Computed values

the reaction cyclo[C(CHCH3)CHCHCHCHCH]* → cyclo[C(CHCH2)CHCHCHCHCH]* + H* on Mo(321) by optB88-vdW//rev-vdW-DF2 (remark: not checked against measurements) → reaction energy (each species adsorbed separately) -0.43 eV
CH$_{3}$I(ads) → CH$_{3}$(ads) + I(ads) on the W(110) surface by r²SCAN+rVV10//rev-vdW-DF2 (remark: not checked against measurements) → reaction energy (each species adsorbed separately) -2.48 eV
the reaction cyclo[C(CH2)CCCCHCH]* + O* → cyclo[C(CH)CCCCHCH]* + OH* on Ru(10-15) by rev-vdW-DF2 (remark: not checked against measurements) → reaction energy (each species adsorbed separately) 0.47 eV
CH$_{3}$C(CH$_{3}$)CH$_{3}$(ads) → CH$_{3}$C(CH$_{2}$)CH$_{3}$(ads) + H(ads) on ε-TaN(10$\bar{1}$1) (N termination) by RPBE//rev-vdW-DF2 (remark: not checked against measurements) → reaction energy (each species adsorbed separately) -0.89 eV
elementary step *SiClOC(CH$_{3}$)(CHC(CH$_{3}$)(O)) → *acac + *SiCl over NiSi$_{2}$(111) (Si-terminated), acac: acetylacetonate by r²SCAN+rVV10//rev-vdW-DF2 (remark: not checked against measurements) → reaction energy (each species adsorbed separately) 0.92 eV
amorphous SiO$_{2}$ with a methylated surface, used as a model of SiOCH, having 2.8 Si-CH$_{3}$ and 1.4 OH per square nanometer, reaction O-H* + B2H6 → O-BH2* + BH3* + H2 (with further changes of bonds), lateral cell area: 1.45 nm² by r²SCAN+rVV10 (remark: not checked against measurements; one patch of a glass that a learned potential made; the slab may have a lower form) → reaction energy (from the separated reactants to the separated products, with the surface annealed) 0.17 eV
clean TiN(100), reaction [C4H9O3P]H* + MoCl5 → [C4H9O3P]MoCl4* + HCl at a full inhibitor layer of butylphosphonic acid (bound by BuPO3H2 → PC4H10O3* + ½ H2; 5.6 per nm²), less one molecule per cell,, lateral cell area: 1.78 nm² by optB88-vdW//r²SCAN+rVV10 (remark: not checked against measurements; other bonds change too; the separated products may be too high) → reaction energy (from the separated reactants to the separated products) -0.69 eV
the reaction Ir(EtCp)(chd)* + O* → Ir(cyclo[C(CHCH3)CHCHCHCH])(chd)* + OH* on Ir(111), chd: 1,3-cyclohexadiene by r²SCAN+rVV10//rev-vdW-DF2 (remark: this method puts whole depositions too far uphill) → reaction energy (each species adsorbed separately) -3.04 eV
reaction of adsorbed AlH(CH$_{3}$)$_{2}$ with adsorbed TiBr$_{4}$ to give adsorbed AlH(CH$_{3}$)$_{2}$Br and adsorbed TiBr$_{3}$ on Al-terminated γ-TiAl(110) by RPBE//rev-vdW-DF2 (remark: this method puts whole depositions too far uphill; a bond is so stretched that an adsorbate may be little more than its pieces; may include the slab's own magnetism) → reaction energy (each species adsorbed separately) 0.15 eV
reaction CH3CH(CH3)NC(CH3)(O)NCH(CH3)CH3* → iPr-amd* + O* on Co(0001), iPr-amd: N,N'-diisopropylacetamidinate by optB88-vdW//rev-vdW-DF2 (remark: not checked against measurements) → reaction energy (each species adsorbed separately) -1.55 eV
the reaction AlI2* + NiCl2* → AlClI2* + NiCl* on Al/Ni-terminated NiAl(110) by RPBE//rev-vdW-DF2 (remark: this method puts whole depositions too far uphill; a pose with a barely broken bond is lower) → reaction energy (each species adsorbed separately) -0.03 eV
NiSi(010) surface step CH$_{3}$CH$_{2}$CH$_{2}$CH(ad) → CH$_{3}$CH$_{2}$CH$_{2}$C(ad) + H(ad) (Ni/Si-terminated, cell edges b < a < c) by r²SCAN+rVV10//rev-vdW-DF2 (remark: not checked against measurements) → reaction energy (each species adsorbed separately) 0.13 eV
amorphous HfO$_{2}$ with 6.7 OH/nm², reaction [C2H5O]* + Hf(NMe2)4 → NMe2* + [C2H5O]Hf(NMe2)3 (Hf(NMe2)4 = tetrakis(dimethylamido)hafnium) at a full inhibitor layer of ethanol (bound by EtOH + OH* → C2H5O* + H2O; 5.9 per nm²), less one molecule per cell,, lateral cell area: 1.19 nm² by rev-vdW-DF2//r²SCAN+rVV10 (remark: not checked against measurements; one patch of a glass that a learned potential made) → reaction energy (from the separated reactants to the adsorbed products) -0.44 eV, reaction energy (from the separated reactants to the separated products) 0.27 eV
the reaction AlH2* → AlH* + H* on Al-terminated RuAl(100) by RPBE//rev-vdW-DF2 (remark: this method puts whole depositions too far uphill) → reaction energy (each species adsorbed separately) 0.43 eV
reaction Rh(EtCp)(chd)* → Rh(chd)* + (EtCp)* on Rh(111), chd: 1,3-cyclohexadiene by r²SCAN+rVV10//rev-vdW-DF2 (remark: this method puts whole depositions too far uphill; the slab's lower magnetic state isn't used) → reaction energy (each species adsorbed separately) -2.21 eV
amorphous AlN, reaction Al-N + HF → Al-F + H-N of one molecule with one Al-N bond, at one 2.04 Å bond picked for a low transition state, with the attacked Al bonded to 4 N, and the leaving N to 4 Al at angles of 87°, 114° and 116° to the bond by r²SCAN+rVV10 (remark: this method missed its lab check on reaction energies; a learned potential made the glass; the search is unsure in glasses with a metal; the molecule falls apart with no barrier) → reaction energy (from the free gas and the empty glass, negative if favourable) -1.83 eV